We ran r²SCAN on trigonal HgPt$_2$Se$_3$ in P$\bar{3}$m1 and found that its occupation n_5d per Hg atom is 10, its DOS-weighted average of E − E$_F$ over occupied Hg 5d states is -6.91 eV, its occupation n_5d per Pt atom is 8.7, its DOS-weighted average of E − E$_F$ over occupied Pt 5d states is -3.49 eV, its occupation n_4p per Se atom is 4.4 and its DOS-weighted average of E − E$_F$ over occupied Se 4p states is -3.76 eV.
We ran r²SCAN+rVV10 on Hg2SBrCl in C2/m and found that its occupation n_3p per Cl atom is 5.7 and its band center ε_3p − E$_{VBM}$ of occupied Cl states is -1.91 eV.
We ran r²SCAN on Ti4Bi2N in I4/mmm and found that its occupation n_2p per N atom is 4.1 and its DOS-weighted average of E − E$_F$ over occupied N 2p states is -5.63 eV.
We ran r²SCAN on UPd2Ga in Pnma, No. 62 and found that its occupation n_4s per Ga atom is 1.1, its DOS-weighted average of E − E$_F$ over occupied Ga 4s states is -6.96 eV, its occupation n_4p per Ga atom is 2.1 and its DOS-weighted average of E − E$_F$ over occupied Ga 4p states is -2.95 eV.
We ran r²SCAN on orthorhombic Sc$_2$ZrRh$_3$Ge$_3$ in Amm2 and found that its occupation n_3d per Sc atom is 1.8, its DOS-weighted average of E − E$_F$ over occupied Sc 3d states is -2.30 eV, its occupation n_4d per Zr atom is 3.0, its DOS-weighted average of E − E$_F$ over occupied Zr 4d states is -2.62 eV, its occupation n_4d per Rh atom is 8.3 and its DOS-weighted average of E − E$_F$ over occupied Rh 4d states is -2.93 eV.
When rhombohedral AuZnBi in R$\bar{3}$m is calculated with r²SCAN+rVV10, the occupation n_5d per Au atom is 9.7, the DOS-weighted average of E − E$_F$ over occupied Au 5d states is -5.04 eV, the occupation n_3d per Zn atom is 10, the DOS-weighted average of E − E$_F$ over occupied Zn 3d states is -7.38 eV, the occupation n_6s per Bi atom is 1.9 and the DOS-weighted average of E − E$_F$ over occupied Bi 6s states is -10.92 eV.
When triclinic La$_3$SbO$_7$ in P$\bar{1}$ is calculated with r²SCAN, the occupation n_5p per Sb atom is 1.1, the band center ε_5p − E$_{VBM}$ of occupied Sb states is -3.97 eV, the occupation n_2p per O atom is 4.9 and the band center ε_2p − E$_{VBM}$ of occupied O states is -1.53 eV.
We ran r²SCAN on tetragonal SrCaSi$_4$ in I$\bar{4}$m2 and found that its occupation n_3p per Si atom is 3.3 and its DOS-weighted average of E − E$_F$ over occupied Si 3p states is -3.47 eV.
We ran r²SCAN on monoclinic K$_3$TlLa$_2$O$_6$ in C2/m and found that its occupation n_3p per K atom is 6.0, its band center ε_3p − E$_{VBM}$ of occupied K states is -12.18 eV, its occupation n_6s per Tl atom is 0.9, its band center ε_6s − E$_{VBM}$ of occupied Tl states is -4.73 eV, its occupation n_6p per Tl atom is 0.7 and its band center ε_6p − E$_{VBM}$ of occupied Tl states is -1.96 eV.
We ran r²SCAN on orthorhombic LiSr$_2$Ge$_3$ in Pnnm and found that its occupation n_4s per Ge atom is 1.5, its DOS-weighted average of E − E$_F$ over occupied Ge 4s states is -8.25 eV, its occupation n_4p per Ge atom is 3.4 and its DOS-weighted average of E − E$_F$ over occupied Ge 4p states is -2.18 eV.
We ran r²SCAN on orthorhombic ZrSi$_2$ in Cmmm and found that its occupation n_4d per Zr atom is 3.3, its DOS-weighted average of E − E$_F$ over occupied Zr 4d states is -3.14 eV, its occupation n_3p per Si atom is 2.8 and its DOS-weighted average of E − E$_F$ over occupied Si 3p states is -4.02 eV.
When triclinic C$_{13}$H$_{11}$FeN$_2$O$_9$ in P$\bar{1}$ is calculated with r²SCAN+rVV10, the occupation n_2p per N atom is 3.1, the band center ε_2p − E$_{VBM}$ of occupied N states is -5.78 eV, the occupation n_1s per H atom is 0.6, the band center ε_1s − E$_{VBM}$ of occupied H states is -6.21 eV, the occupation n_3d per Fe atom is 5.8 and the band center ε_3d − E$_{VBM}$ of occupied Fe states is -3.94 eV.
We ran r²SCAN on orthorhombic SbOF$_3$ in P2$_1$2$_1$2$_1$ and found that its occupation n_5s per Sb atom is 0.6, its band center ε_5s − E$_{VBM}$ of occupied Sb states is -7.82 eV, its occupation n_5p per Sb atom is 0.9, its band center ε_5p − E$_{VBM}$ of occupied Sb states is -4.37 eV, its occupation n_2p per O atom is 5.0 and its band center ε_2p − E$_{VBM}$ of occupied O states is -1.44 eV.
When BaCaGa4O8 in Imm2 is calculated with r²SCAN, the occupation n_5p per Ba atom is 5.9, the band center ε_5p − E$_{VBM}$ of occupied Ba states is -10.22 eV, the occupation n_4s per Ga atom is 0.5, the band center ε_4s − E$_{VBM}$ of occupied Ga states is -4.95 eV, the occupation n_4p per Ga atom is 0.8 and the band center ε_4p − E$_{VBM}$ of occupied Ga states is -2.90 eV.
We ran r²SCAN on tetragonal Sc$_5$Al$_2$As in I4/mcm and found that its occupation n_3d per Sc atom is 1.9, its DOS-weighted average of E − E$_F$ over occupied Sc 3d states is -1.55 eV, its occupation n_3p per Al atom is 2.6, its DOS-weighted average of E − E$_F$ over occupied Al 3p states is -2.05 eV, its occupation n_4s per As atom is 1.6 and its DOS-weighted average of E − E$_F$ over occupied As 4s states is -11.51 eV.
When orthorhombic TlCuZrSe$_3$ in Cmcm is calculated with r²SCAN, the occupation n_4p per Se atom is 4.6 and the band center ε_4p − E$_{VBM}$ of occupied Se states is -3.19 eV.
We ran r²SCAN+U on monoclinic CsMo$_2$O$_2$(PO$_4$)(P$_2$O$_7$) in P2/c and found that its occupation n_2p per O atom is 4.9 and its band center ε_2p − E$_{VBM}$ of occupied O states is -3.92 eV.
We ran r²SCAN on ScRuSbO6 in P42nm and found that its occupation n_5p per Sb atom is 1.0, its band center ε_5p − E$_{VBM}$ of occupied Sb states is -5.93 eV, its occupation n_2p per O atom is 5.0 and its band center ε_2p − E$_{VBM}$ of occupied O states is -3.75 eV.
When orthorhombic ScNb$_2$B$_4$ in Immm is calculated with r²SCAN, the occupation n_3d per Sc atom is 1.9, the DOS-weighted average of E − E$_F$ over occupied Sc 3d states is -2.82 eV, the occupation n_4d per Nb atom is 4.0, the DOS-weighted average of E − E$_F$ over occupied Nb 4d states is -2.66 eV, the occupation n_2p per B atom is 2.5 and the DOS-weighted average of E − E$_F$ over occupied B 2p states is -3.89 eV.
When MnTiV4O12 in C2 is calculated with r²SCAN+U, the occupation n_3d per Mn atom is 5.1, the band center ε_3d − E$_{VBM}$ of occupied Mn states is -2.72 eV, the occupation n_3d per Ti atom is 1.8, the band center ε_3d − E$_{VBM}$ of occupied Ti states is -4.95 eV, the occupation n_3d per V atom is 2.9 and the band center ε_3d − E$_{VBM}$ of occupied V states is -4.42 eV.
When triclinic AgAu$_{12}$In$_6$ in P$\bar{1}$ is calculated with r²SCAN, the occupation n_4d per Ag atom is 9.8, the DOS-weighted average of E − E$_F$ over occupied Ag 4d states is -4.57 eV, the occupation n_5d per Au atom is 9.7, the DOS-weighted average of E − E$_F$ over occupied Au 5d states is -4.56 eV, the occupation n_5s per In atom is 1.3 and the DOS-weighted average of E − E$_F$ over occupied In 5s states is -5.47 eV.
We ran r²SCAN on orthorhombic La$_4$ZnSn$_3$ in Pmm2 and found that its occupation n_5d per La atom is 2.2, its DOS-weighted average of E − E$_F$ over occupied La 5d states is -1.50 eV, its occupation n_4f per La atom is 0.1, its DOS-weighted average of E − E$_F$ over occupied La 4f states is -1.26 eV, its occupation n_3d per Zn atom is 9.9 and its DOS-weighted average of E − E$_F$ over occupied Zn 3d states is -7.03 eV.
When monoclinic La$_4$RuIn$_2$ in P2$_1$/m is calculated with r²SCAN, the occupation n_5d per La atom is 2.1, the DOS-weighted average of E − E$_F$ over occupied La 5d states is -1.60 eV, the occupation n_4f per La atom is 0.2, the DOS-weighted average of E − E$_F$ over occupied La 4f states is -1.40 eV, the occupation n_4d per Ru atom is 7.3 and the DOS-weighted average of E − E$_F$ over occupied Ru 4d states is -2.22 eV.
When monoclinic CaYNi in C2/m is calculated with r²SCAN, the occupation n_4d per Y atom is 2.2, the DOS-weighted average of E − E$_F$ over occupied Y 4d states is -1.50 eV, the occupation n_3d per Ni atom is 9.0 and the DOS-weighted average of E − E$_F$ over occupied Ni 3d states is -1.85 eV.